Relaxed structures from a DFT study of an Al vacancy near the interface of Si3N4 on the polar faces of Al0.25Ga0.75N

They can include metastable forms and reference structures, such as a clean host or a free molecule. Learned potentials proposed many of the starting structures, and made any amorphous part.

A periodic cell (Al19Ga55H21N146Si50, charge +3), relaxed in r2SCAN:
291
Lattice="11.4786 0 0 -0.4415 11.4701 0 -0.3003 -0.2072 23.7841" pbc="T T T"
H 7.026 10.219 0.031
N 0.032 6.635 0.535
N 1.696 0.273 0.63
N 6.915 1.954 0.749
N 9.157 4.389 0.671
N 3.794 2.705 0.821
N 0.752 3.581 0.841
N 6.08 5.017 0.761
N 2.125 8.866 0.805
N 10.543 9.64 0.776
N 4.266 11.05 0.774
N 8.272 7.341 0.911
N 5.209 8.009 0.904
N 3.101 5.765 0.951
N 7.365 10.345 0.979
Ga 8.614 2.559 1.233
Al 9.147 10.846 1.208
Ga 10.102 7.775 1.322
Ga 5.673 3.219 1.404
Ga 10.954 4.819 1.409
Ga 1.779 6.976 1.375
Ga 6.537 0.254 1.453
Ga 3.651 0.974 1.547
Ga 2.495 4.078 1.467
Ga 7.818 5.553 1.455
Al 4.746 6.24 1.464
Ga 3.895 9.286 1.508
Al 0.755 9.871 1.497
Ga 6.941 8.562 1.569
N 9.227 10.95 3.13
N 8.837 2.474 3.198
N 5.656 3.296 3.348
N 10.963 4.807 3.321
N 10.095 7.825 3.272
N 0.847 10.117 3.296
N 6.489 0.199 3.37
N 3.411 0.942 3.387
N 2.548 4.027 3.41
N 7.819 5.521 3.365
N 4.812 6.31 3.375
N 1.719 7.118 3.359
N 3.881 9.308 3.417
N 6.938 8.598 3.459
Ga 10.205 1.232 3.91
Al 3.026 5.82 3.941
Ga 10.499 9.638 3.927
Ga 1.567 0.519 3.991
Ga 7.004 1.992 3.955
Ga 3.89 2.77 4.027
Ga 0.794 3.496 4.007
Ga 9.201 4.267 3.961
Al 6.079 5.044 3.991
Ga -0.041 6.589 4.007
Ga 8.322 7.319 3.995
Al 5.206 8.056 4.037
Al 2.135 8.849 4.023
Ga 7.441 10.429 3.97
Ga 4.317 11.11 4.074
N 2.986 5.833 5.849
N 1.683 0.452 5.916
N 10.102 1.216 5.861
N 6.988 1.947 5.894
N 3.891 2.736 5.937
N 0.766 3.525 5.936
N 9.244 4.282 5.892
N 6.097 5.029 5.86
N -0.039 6.548 5.938
N 8.329 7.347 5.911
N 5.178 8.122 5.898
N 2.149 8.849 5.897
N 10.526 9.645 5.854
N 7.419 10.449 5.901
N 4.356 11.122 5.988
Al 6.545 0.204 6.546
Ga 8.764 2.485 6.521
Al 10.968 4.794 6.539
Ga 7.865 5.543 6.513
Ga 4.765 6.308 6.538
Al 1.711 7.083 6.511
Ga 10.104 7.864 6.544
Ga 6.97 8.633 6.517
Ga 9.204 10.911 6.548
Ga 3.448 0.957 6.601
Ga 0.369 1.728 6.605
Ga 5.67 3.251 6.558
Ga 2.566 4.045 6.554
Al 3.883 9.353 6.551
Ga 0.816 10.13 6.577
N 6.532 0.208 8.433
N 8.757 2.492 8.449
N 10.988 4.784 8.421
N 7.824 5.546 8.434
N 1.722 7.09 8.386
N 6.942 8.621 8.446
N 3.916 9.324 8.422
N 3.417 0.995 8.538
N 0.411 1.694 8.546
N 5.628 3.275 8.496
N 2.607 3.999 8.493
N 4.823 6.308 8.48
N 10.103 7.908 8.47
N 0.84 10.186 8.528
N 9.209 10.911 8.485
Ga 9.196 4.304 9.043
Ga -0.044 6.598 9.042
Ga 8.312 7.354 9.027
Al 5.22 8.085 9.044
Ga 10.08 1.227 9.132
Ga 6.98 1.989 9.107
Al 3.896 2.751 9.126
Al 6.105 5.027 9.066
Ga 3.017 5.811 9.109
Ga 2.149 8.849 9.132
Ga 7.425 10.402 9.095
Ga 4.307 11.126 9.088
Al 1.713 0.447 9.195
Ga 0.836 3.515 9.158
Ga 10.551 9.688 9.207
N 8.342 7.38 10.929
N 5.212 8.086 10.922
N 3.901 2.761 11.016
N 9.191 4.311 10.957
N 6.127 4.998 10.951
N 2.965 5.838 11.046
N -0.02 6.641 10.956
N 7.431 10.409 11.046
N 4.261 11.047 11.018
N 1.686 0.453 11.111
N 10.066 1.293 11.064
N 7.038 1.977 11.067
N 0.816 3.494 11.145
N 2.179 8.801 11.086
N 10.555 9.753 11.212
Ga 10.963 4.866 11.539
Ga 6.465 0.163 11.598
Al 8.783 2.579 11.589
Ga 5.67 3.228 11.642
Ga 7.857 5.62 11.593
Ga 4.784 6.272 11.565
Ga 10.096 7.9 11.612
Ga 6.983 8.596 11.572
Al 3.929 9.264 11.618
Ga 3.477 0.967 11.73
Al 0.348 1.706 11.672
Al 1.669 7.066 11.685
Ga 2.604 4.056 11.796
Ga 9.127 11.023 11.77
Ga 0.943 10.112 11.873
H 3.742 1.133 13.307
H 0.214 1.515 13.25
N 6.095 0.004 13.428
N 8.933 2.954 13.391
N 10.791 5.205 13.463
N 8.073 5.78 13.506
N 5.015 6.117 13.459
N 9.995 7.826 13.505
N 6.984 8.297 13.461
N 1.398 7.147 13.557
N 4.064 8.693 13.564
N 5.583 3.146 13.731
N 2.961 4.282 13.666
N 9.02 0 13.802
N 1.592 9.829 13.806
H 6.557 3.395 13.944
H -0.015 4.542 13.876
Si 9.142 4.572 13.942
Si 8.397 7.424 14.011
Si 5.495 7.625 14.048
H 4.263 9.631 13.952
Si -0.212 6.846 14.119
Si 4.567 4.663 14.211
H 0.451 2.671 14.29
Si 2.39 8.341 14.313
H 9.323 10.975 14.348
Si 5.608 1.347 14.441
Si 6.959 11.184 14.487
Si 8.833 1.726 14.563
N 0.562 3.393 15.016
Si 2.182 3.908 15.126
Si 0.914 10.609 15.089
N 7.258 1.386 15.153
N 1.546 0.813 15.361
N 10.683 10.655 15.497
N 9.201 4.328 15.613
N 3.382 2.754 15.724
N 8.466 7.867 15.724
N 4.663 0.473 15.776
N 10.095 1.845 15.761
N 5.694 7.663 15.765
N 6.594 10.187 15.805
N 4.727 4.852 15.946
N -0.377 6.805 15.878
Si 10.619 3.467 16.023
N 2.812 8.054 16.014
Si -0.087 0.821 16.078
Si 3.036 1.188 16.136
H 9.047 5.131 16.206
N 1.961 5.258 16.264
Si 7.038 8.598 16.299
Si 9.808 7.597 16.746
N 1.284 10.034 16.742
Si 4.565 3.362 16.833
Si 4.376 7.942 16.75
Si 5.265 10.87 16.77
H 6.432 2.061 16.922
Si 3.462 5.408 17.049
Si 0.508 5.766 17.003
Si -0.369 10.207 17.115
Si 2.51 9.179 17.434
N 4.247 9.587 17.401
N 11.076 4.223 17.47
N 5.719 2.379 17.589
H 6.796 6.075 17.705
N -0.139 0.332 17.814
N 2.603 1.358 17.793
N 10.29 8.944 17.794
N 6.852 0.124 18.047
N 9.398 6.458 17.955
N 4.067 6.714 17.96
N 7.085 8.782 18.027
N 3.533 4.025 18.068
H 2.004 0.639 18.169
H 8.762 2.179 18.359
N 0.605 6.762 18.453
Si 7.925 6.013 18.645
Si 7.372 10.373 18.743
Si 2.7 2.751 18.77
N 9.599 2.227 18.941
Si 10.051 3.916 18.884
Si 5.931 1.289 19.001
Si 10.346 0.712 19.16
N 8.348 4.451 19.197
Si 10.566 6.53 19.229
N 2.106 8.869 19.19
N 8.97 10.709 19.38
Si 10.106 9.32 19.488
Si 6.505 8.134 19.569
Si 4.27 6.286 19.666
N 4.985 -0.066 19.835
N 1.331 3.067 19.815
Si 1.61 7.287 19.786
N 10.921 4.989 19.938
N 3.81 2.308 19.994
N 5.431 4.913 20.042
N 2.568 5.881 20.132
N 7.495 6.873 20.118
N 4.897 7.942 20.135
N 9.9 7.797 20.186
N 6.653 9.771 20.208
N 6.41 2.475 20.251
Si 7.107 4.061 20.283
N 2.134 0.331 20.369
Si 1.697 10.071 20.416
Si 1.131 4.691 20.451
N -0.043 9.914 20.466
Si 3.77 0.746 20.641
Si 4.902 3.375 20.607
Si 4.752 9.729 20.632
Si 1.139 1.644 20.829
N 10.987 1.006 20.867
H -0.399 10.743 20.947
Si 8.701 7.358 21.32
N 0.709 7.388 21.426
H 0.149 8.24 21.377
N 3.112 9.874 21.538
Si 7.182 9.95 21.838
N 7.348 4.329 22.035
Si 9.874 1.421 22.129
N 0.806 4.84 22.168
N 9.554 6.037 22.225
N 8.194 8.697 22.248
N 4.039 0.927 22.344
N 4.516 3.646 22.274
N 5.498 10.115 22.293
N 8.38 0.353 22.357
N 1.661 2.287 22.388
N 10.133 3.096 22.371
H 5.469 6.16 22.404
Si -0.143 6.245 22.494
H 7.533 0.908 22.571
Si 8.949 4.438 22.684
Si 5.766 4.766 22.784
Si 4.01 10.808 22.793
Si 3.446 2.426 22.876
Si 0.395 3.397 22.952
N 0.813 0.46 23.536
H 10.217 9.369 23.537
N 9.357 0.598 23.616
H 1.884 8.608 23.567
H 7.907 7.302 23.685
H 4.941 7.847 23.667

A periodic cell (Al19Ga55H21N146Si50, charge +3), relaxed in r2SCAN:
291
Lattice="11.4786 0 0 -0.4415 11.4701 0 -0.3003 -0.2072 23.7841" pbc="T T T"
H 7.156 10.32 0.01
N 0.608 0.271 0.186
N 0.017 6.63 0.535
N 9.135 4.452 0.708
N 6.936 2.015 0.774
N 3.786 2.74 0.811
N 6.047 5.052 0.756
N 2.061 8.983 0.787
N 10.443 9.514 0.831
N 4.271 11.099 0.764
N 0.762 3.629 0.85
N 3.074 5.84 0.934
N 8.234 7.385 0.91
N 5.186 8.075 0.894
N 7.412 10.428 0.984
Ga 8.483 2.778 1.433
Ga 5.632 3.265 1.411
Ga 10.962 4.841 1.429
Ga 1.746 7.062 1.366
Ga 10.083 7.724 1.373
Al 0.659 10.061 1.395
Al 9.19 10.786 1.374
Ga 6.563 0.305 1.462
Ga 2.487 4.134 1.466
Ga 7.772 5.627 1.459
Al 4.723 6.3 1.453
Ga 3.846 9.343 1.496
Ga 3.684 1.027 1.557
Ga 6.921 8.631 1.555
N 0.83 10.128 3.246
N 9.192 10.934 3.228
N 8.746 2.542 3.303
N 10.94 4.852 3.335
N 10.073 7.831 3.315
N 6.497 0.225 3.381
N 3.457 0.96 3.387
N 0.373 1.736 3.405
N 5.627 3.33 3.357
N 2.559 4.089 3.406
N 7.793 5.557 3.372
N 4.799 6.346 3.366
N 1.704 7.142 3.354
N 3.864 9.336 3.408
N 6.915 8.627 3.451
Ga 10.119 1.255 3.923
Al 3.014 5.854 3.938
Ga 10.517 9.645 3.946
Ga 1.631 0.474 3.971
Ga 6.947 2.024 3.998
Ga 3.859 2.811 4.027
Ga 0.785 3.496 3.956
Ga 9.195 4.331 4.002
Al 6.056 5.076 3.993
Ga -0.05 6.604 4.017
Ga 8.298 7.352 4.005
Al 5.186 8.086 4.026
Al 2.106 8.877 3.988
Ga 7.421 10.438 4.001
Ga 4.328 11.127 4.07
N 1.696 0.448 5.922
N 10.067 1.231 5.891
N 6.961 1.966 5.93
N 3.875 2.755 5.943
N 0.765 3.559 5.934
N 9.233 4.312 5.927
N 6.084 5.05 5.867
N 2.981 5.858 5.853
N 8.312 7.368 5.925
N 5.168 8.14 5.895
N 2.139 8.866 5.882
N 10.526 9.659 5.875
N 7.403 10.462 5.929
N -0.045 6.568 5.955
N 4.353 11.136 5.992
Ga 0.368 1.747 6.55
Ga 8.75 2.503 6.531
Ga 2.543 4.066 6.542
Al 10.974 4.808 6.541
Ga 7.85 5.566 6.521
Ga 4.753 6.329 6.534
Al 1.705 7.105 6.503
Ga 10.096 7.878 6.543
Ga 6.954 8.648 6.523
Al 3.87 9.369 6.538
Al 6.532 0.217 6.559
Ga 3.44 0.97 6.597
Ga 5.646 3.273 6.563
Ga 0.818 10.146 6.579
Ga 9.197 10.928 6.551
N 6.526 0.215 8.448
N 10.984 4.794 8.431
N 7.815 5.558 8.446
N 1.72 7.1 8.388
N 3.911 9.332 8.419
N 3.417 1.005 8.545
N 0.411 1.701 8.528
N 8.749 2.504 8.465
N 5.62 3.287 8.508
N 2.605 4.01 8.498
N 4.818 6.319 8.486
N 10.097 7.914 8.477
N 6.935 8.628 8.456
N 0.838 10.191 8.538
N 9.206 10.916 8.494
Ga 9.191 4.315 9.035
Ga -0.047 6.606 9.032
Ga 8.307 7.364 9.023
Al 5.214 8.094 9.039
Ga 10.085 1.237 9.114
Ga 6.974 1.998 9.101
Al 3.89 2.76 9.119
Ga 0.832 3.515 9.137
Al 6.098 5.037 9.062
Ga 3.013 5.818 9.098
Ga 2.147 8.856 9.124
Ga 7.424 10.409 9.089
Ga 4.3 11.133 9.081
Al 1.708 0.458 9.18
Ga 10.549 9.694 9.197
N 8.343 7.381 10.931
N 5.212 8.086 10.925
N 3.902 2.762 11.022
N 9.191 4.313 10.956
N 6.128 5 10.954
N -0.017 6.642 10.955
N 7.434 10.408 11.044
N 4.26 11.045 11.018
N 1.689 0.456 11.111
N 10.07 1.295 11.057
N 7.036 1.975 11.068
N 0.821 3.495 11.144
N 2.97 5.837 11.052
N 2.182 8.798 11.085
N 10.558 9.752 11.213
Ga 10.963 4.866 11.521
Ga 6.47 0.159 11.581
Al 8.785 2.576 11.573
Ga 5.676 3.226 11.625
Ga 7.862 5.62 11.578
Ga 4.789 6.274 11.552
Ga 10.099 7.899 11.598
Ga 6.986 8.599 11.563
Al 3.928 9.264 11.611
Ga 3.48 0.962 11.721
Al 0.348 1.708 11.664
Al 1.669 7.066 11.672
Ga 2.607 4.053 11.768
Ga 9.133 11.024 11.752
Ga 0.943 10.111 11.853
H 0.219 1.528 13.246
H 3.776 1.133 13.303
N 6.111 -0.017 13.415
N 8.928 2.944 13.38
N 10.787 5.194 13.452
N 8.071 5.774 13.503
N 5.026 6.104 13.458
N 9.999 7.801 13.495
N 6.988 8.289 13.456
N 1.411 7.118 13.558
N 4.07 8.676 13.562
N 5.6 3.133 13.739
N 2.994 4.278 13.681
N 9.035 -0.016 13.789
N 1.599 9.797 13.796
H 6.582 3.368 13.933
H -0.022 4.524 13.858
Si 9.143 4.557 13.934
Si 8.399 7.419 14.011
Si 5.503 7.626 14.049
H 4.266 9.614 13.954
Si -0.21 6.823 14.118
Si 4.619 4.645 14.227
H 0.472 2.67 14.276
Si 2.403 8.319 14.313
H 9.343 10.96 14.329
Si 5.629 1.325 14.422
Si 8.849 1.708 14.543
Si 6.977 11.161 14.474
N 0.57 3.397 15.002
N 7.274 1.364 15.134
Si 2.17 3.932 15.147
Si 0.93 10.584 15.08
N 1.565 0.792 15.331
N 10.701 10.633 15.476
N 9.202 4.312 15.604
N 10.116 1.831 15.732
N 3.366 2.773 15.721
N 8.477 7.856 15.716
N 4.676 0.48 15.755
N 5.704 7.647 15.761
N 6.598 10.169 15.789
N -0.37 6.786 15.871
Si 10.623 3.454 16.014
N 4.753 4.843 15.952
N 2.828 8.031 16.011
Si -0.075 0.799 16.056
Si 3.05 1.176 16.104
H 9.049 5.112 16.204
N 1.974 5.269 16.266
Si 7.049 8.583 16.299
Si 9.818 7.578 16.747
N 1.301 10.014 16.728
Si 4.589 3.358 16.841
Si 4.392 7.931 16.756
Si 5.284 10.871 16.767
H 6.452 2.053 16.913
Si 0.507 5.755 17.01
Si 3.478 5.407 17.06
Si -0.355 10.188 17.101
Si 2.515 9.161 17.449
N 4.247 9.586 17.373
N 11.085 4.21 17.455
N 5.729 2.359 17.573
H 6.811 6.055 17.7
N -0.11 0.319 17.78
N 2.609 1.361 17.754
N 10.319 8.916 17.779
N 9.406 6.434 17.947
N 6.867 0.117 18.027
N 3.538 4.009 18.048
N 4.083 6.709 17.964
N 7.091 8.764 18.014
H 1.96 0.664 18.098
H 8.744 2.154 18.367
N 0.611 6.737 18.455
Si 7.933 5.996 18.649
Si 7.39 10.358 18.726
Si 2.706 2.736 18.766
N 9.616 2.205 18.891
Si 10.051 3.891 18.871
Si 5.942 1.276 19.009
Si 10.372 0.695 19.132
N 8.354 4.432 19.197
Si 10.571 6.503 19.232
N 2.123 8.839 19.188
N 9.004 10.683 19.319
Si 10.132 9.297 19.479
Si 6.522 8.128 19.576
Si 4.286 6.286 19.686
N 5.014 -0.074 19.818
N 1.346 3.042 19.797
Si 1.613 7.259 19.8
N 10.927 4.955 19.924
N 3.842 2.29 19.952
N 5.435 4.904 20.03
N 2.579 5.857 20.132
N 7.51 6.861 20.113
N 4.915 7.936 20.136
N 6.416 2.474 20.24
N 9.913 7.774 20.176
N 6.678 9.759 20.186
N 2.172 0.315 20.331
Si 7.112 4.051 20.292
N -0.009 9.887 20.448
Si 1.735 10.06 20.416
Si 1.13 4.647 20.46
Si 3.799 0.735 20.629
Si 4.904 3.366 20.607
Si 4.809 9.735 20.655
N 11.032 0.983 20.797
Si 1.173 1.616 20.84
H -0.362 10.72 20.924
Si 8.709 7.361 21.326
N 0.708 7.342 21.426
H 0.164 8.205 21.392
N 3.158 9.88 21.531
Si 7.294 10.08 21.782
N 8.446 0.281 22.047
N 7.326 4.317 22.044
Si 9.901 1.247 22.078
N 0.744 4.772 22.161
N 9.542 5.99 22.216
N 8.241 8.742 22.199
N 4.074 0.95 22.32
H 7.644 0.888 22.252
N 4.484 3.652 22.26
N 5.56 10.165 22.278
N 1.654 2.248 22.389
H 5.454 6.163 22.384
N 10.07 2.934 22.487
Si -0.162 6.203 22.506
Si 8.923 4.384 22.707
Si 5.736 4.769 22.777
Si 4.06 10.84 22.78
Si 3.398 2.415 22.861
Si 0.382 3.312 22.973
H 1.853 8.703 23.553
H 10.011 9.265 23.595
H 7.904 7.351 23.683
H 4.922 7.915 23.656
N 10.646 0.38 23.779

A periodic cell (Al19Ga55H21N146Si50, charge +4, net moment 1 μB), relaxed in r2SCAN:
291
Lattice="11.4786 0 0 -0.4415 11.4701 0 -0.3003 -0.2072 23.7841" pbc="T T T"
N 0.033 6.623 0.532
N 9.149 4.451 0.666
N 6.05 5.044 0.748
N 4.284 11.093 0.746
N 6.947 2.005 0.751
N 3.785 2.734 0.799
N 0.727 3.599 0.82
N 2.096 8.946 0.789
N 10.482 9.508 0.811
N 11.099 0.753 0.942
N 3.087 5.816 0.923
N 8.244 7.378 0.894
N 5.209 8.068 0.886
N 0.748 0.432 0.95
N 7.493 10.438 0.985
Ga 10.094 7.714 1.344
Ga 6.587 0.284 1.42
Ga 8.496 2.777 1.385
Ga 5.634 3.248 1.388
Ga 2.471 4.12 1.429
Ga 10.964 4.842 1.403
Ga 7.778 5.614 1.44
Al 4.729 6.288 1.446
Ga 1.767 7.03 1.36
Al 0.695 9.961 1.443
Ga 3.655 1.009 1.517
Ga 6.941 8.633 1.541
Ga 3.873 9.333 1.484
Al 9.255 10.738 1.477
N 8.754 2.523 3.269
N 5.625 3.31 3.338
N 10.938 4.843 3.318
N 10.075 7.819 3.297
N 0.837 10.083 3.287
N 9.199 10.898 3.307
N 6.508 0.202 3.351
N 3.449 0.938 3.361
N 2.555 4.069 3.382
N 7.798 5.537 3.355
N 4.804 6.329 3.359
N 1.709 7.119 3.351
N 6.92 8.608 3.438
N 3.872 9.319 3.4
N 0.367 1.732 3.591
Al 3.024 5.835 3.923
Ga 1.69 0.396 4.003
Ga 10.035 1.221 3.97
Ga 6.941 2.005 3.974
Ga 3.859 2.792 4.009
Ga 0.801 3.573 3.987
Ga 9.192 4.314 3.99
Al 6.059 5.056 3.98
Ga -0.051 6.598 4.009
Ga 8.301 7.332 3.994
Al 5.193 8.066 4.018
Al 2.127 8.838 4.003
Ga 10.524 9.601 3.991
Ga 7.406 10.407 4.016
Ga 4.34 11.11 4.051
N 2.98 5.835 5.842
N 1.69 0.432 5.927
N 10.068 1.217 5.906
N 6.963 1.948 5.91
N 3.872 2.736 5.927
N 0.762 3.543 5.938
N 9.232 4.294 5.914
N 6.084 5.031 5.854
N -0.046 6.549 5.946
N 8.313 7.351 5.914
N 5.171 8.122 5.887
N 2.144 8.844 5.889
N 10.529 9.635 5.904
N 7.398 10.443 5.938
N 4.351 11.122 5.976
Ga 8.738 2.496 6.536
Ga 2.554 4.05 6.545
Al 10.965 4.798 6.544
Ga 7.847 5.55 6.514
Ga 4.753 6.312 6.526
Al 1.706 7.082 6.504
Ga 6.953 8.625 6.526
Al 3.876 9.351 6.535
Al 6.529 0.202 6.556
Ga 3.448 0.956 6.597
Ga 0.367 1.733 6.575
Ga 5.647 3.256 6.551
Ga 10.093 7.85 6.555
Ga 0.821 10.117 6.597
Ga 9.192 10.9 6.565
N 6.519 0.202 8.443
N 10.979 4.778 8.428
N 7.811 5.542 8.437
N 1.716 7.08 8.386
N 3.909 9.317 8.414
N 3.411 0.988 8.539
N 0.406 1.685 8.533
N 8.743 2.489 8.462
N 5.615 3.271 8.496
N 2.6 3.992 8.495
N 4.812 6.303 8.479
N 10.094 7.895 8.482
N 6.932 8.61 8.454
N 0.837 10.175 8.545
N 9.201 10.9 8.498
Ga 9.184 4.302 9.035
Ga -0.049 6.59 9.039
Ga 8.302 7.346 9.027
Al 5.21 8.078 9.036
Ga 10.075 1.222 9.119
Ga 6.966 1.983 9.098
Al 3.887 2.742 9.113
Ga 0.825 3.503 9.136
Al 6.094 5.022 9.056
Ga 3.01 5.801 9.095
Ga 2.147 8.837 9.125
Ga 7.416 10.392 9.088
Ga 4.296 11.116 9.079
Al 1.705 0.441 9.189
Ga 10.544 9.676 9.203
N 6.121 4.988 10.948
N 8.338 7.368 10.93
N 5.204 8.072 10.92
N 3.896 2.745 11.017
N 9.183 4.301 10.95
N -0.022 6.626 10.957
N 7.425 10.394 11.037
N 4.25 11.031 11.011
N 1.678 0.444 11.118
N 10.061 1.284 11.056
N 7.027 1.964 11.062
N 0.81 3.482 11.137
N 2.962 5.816 11.054
N 2.176 8.779 11.083
N 10.55 9.738 11.211
Ga 10.951 4.853 11.522
Ga 4.784 6.263 11.546
Ga 6.46 0.145 11.574
Al 8.774 2.567 11.569
Ga 5.671 3.218 11.618
Ga 7.855 5.609 11.58
Ga 10.093 7.886 11.604
Ga 6.98 8.585 11.56
Al 3.921 9.25 11.612
Ga 3.474 0.941 11.72
Al 0.336 1.697 11.665
Ga 2.598 4.027 11.733
Al 1.662 7.049 11.676
Ga 9.123 11.01 11.748
Ga 0.936 10.091 11.851
H 3.771 1.132 13.298
H 0.194 1.566 13.251
N 6.094 -0.032 13.402
N 8.909 2.943 13.373
N 10.774 5.177 13.451
N 8.053 5.763 13.5
N 4.988 6.105 13.452
N 10.002 7.793 13.499
N 6.982 8.278 13.451
N 1.415 7.085 13.564
N 4.063 8.669 13.559
N 5.587 3.135 13.735
N 2.983 4.255 13.699
N 9.022 -0.02 13.773
N 1.598 9.778 13.782
H 6.573 3.368 13.918
H -0.042 4.508 13.86
Si 9.123 4.553 13.932
H 4.255 9.609 13.946
Si 8.398 7.404 14.001
Si 5.493 7.622 14.042
Si -0.216 6.805 14.114
Si 4.635 4.652 14.236
H 0.438 2.699 14.288
Si 2.399 8.305 14.312
H 9.33 10.956 14.313
Si 5.624 1.315 14.405
Si 8.824 1.702 14.526
Si 6.964 11.152 14.457
N 0.539 3.398 15.043
N 7.257 1.359 15.117
Si 0.941 10.59 15.053
Si 2.132 3.943 15.188
N 1.57 0.805 15.278
N 10.707 10.649 15.435
N 9.176 4.318 15.606
N 4.666 0.495 15.739
N 10.081 1.828 15.724
N 3.353 2.798 15.695
N 8.472 7.846 15.709
N 5.693 7.647 15.752
N 6.595 10.171 15.779
N 4.749 4.863 15.95
N -0.384 6.754 15.872
Si -0.07 0.824 15.982
Si 10.57 3.445 16.035
N 2.812 8.033 16.013
Si 3.044 1.187 16.075
H 9.008 5.118 16.2
N 1.954 5.265 16.296
Si 7.043 8.581 16.278
Si 9.816 7.581 16.735
Si 4.386 7.951 16.746
N 1.3 10.054 16.719
Si 4.595 3.376 16.828
Si 5.28 10.882 16.751
H 6.463 2.071 16.89
Si 0.485 5.749 17.029
Si 3.477 5.426 17.064
Si -0.363 10.215 17.06
Si 2.512 9.178 17.427
N 4.246 9.603 17.361
N 5.74 2.383 17.549
N 11.029 4.133 17.512
N -0.132 0.378 17.714
N 2.603 1.392 17.72
H 6.821 6.063 17.705
N 10.33 8.935 17.749
N 6.873 0.144 18.002
N 3.545 4.019 18.034
N 9.422 6.446 17.951
N 4.086 6.727 17.962
N 7.098 8.768 17.992
H 2.037 0.65 18.106
N 0.614 6.744 18.452
Si 7.947 6.028 18.65
Si 7.392 10.37 18.679
Si 2.715 2.748 18.751
H 8.576 2.161 18.942
Si 5.931 1.302 18.987
Si 10.039 3.931 18.958
Si 10.437 0.634 19.107
N 8.355 4.453 19.212
Si 10.582 6.527 19.24
N 2.127 8.851 19.17
N 9.018 10.678 19.291
N 9.511 2.161 19.356
Si 10.154 9.304 19.454
Si 6.53 8.15 19.56
Si 4.287 6.322 19.682
N 5.031 -0.056 19.796
N 1.381 3.071 19.808
Si 1.621 7.28 19.793
N 3.876 2.288 19.912
N 5.425 4.932 20.025
N 10.943 4.993 19.952
N 2.588 5.881 20.13
N 7.521 6.891 20.114
N 4.925 7.962 20.127
N 6.684 9.788 20.143
N 6.432 2.516 20.219
N 9.925 7.801 20.165
N 2.199 0.327 20.299
Si 7.074 4.121 20.29
N 0.009 9.907 20.417
Si 1.754 10.074 20.394
Si 1.164 4.674 20.474
Si 3.819 0.743 20.615
Si 4.901 3.382 20.595
Si 4.83 9.764 20.634
N 11.099 0.965 20.741
Si 1.203 1.619 20.824
H -0.364 10.698 20.951
Si 8.72 7.434 21.322
Si 9.644 1.64 21.358
N 0.72 7.365 21.423
H 0.171 8.224 21.385
N 3.18 9.899 21.512
Si 7.317 10.182 21.708
N 8.448 0.444 21.864
N 7.304 4.379 22.033
N 4.468 3.664 22.243
N 0.77 4.79 22.171
N 9.54 6.063 22.22
N 8.267 8.847 22.16
N 5.594 10.224 22.248
N 4.079 0.965 22.306
H 7.678 0.97 22.295
N 10.027 3.045 22.292
N 1.642 2.231 22.386
H 5.399 6.183 22.393
Si -0.149 6.22 22.497
Si 8.913 4.453 22.663
Si 5.709 4.791 22.771
Si 4.083 10.856 22.761
Si 3.389 2.421 22.85
Si 0.36 3.309 22.93
H 4.939 7.901 23.648
H 1.867 8.673 23.553
H 10.021 9.294 23.577
H 7.906 7.318 23.666
H 7.078 10.057 23.778
